First-principles data

Formula; Case; Theory; Remark; out-of-plane polar displacement of cations relative to anions in cation layer 19 [Å]; out-of-plane polar displacement of cations relative to anions in cation layer 20 [Å]; out-of-plane polar displacement of cations relative to anions in cation layer 21 [Å]
metal-ferroelectric-metal stack of (001)-oriented P4mm PbTiO3 and Pt(001) electrodes at zero bias; 21 cation planes thick, ending in TiO2, fcc Pt strained to fit the film, abrupt single-domain model, planes counted from the interface that the polarization points away from; r2SCAN+rVV10; not checked against measurements; 0.33; 0.40; 0.41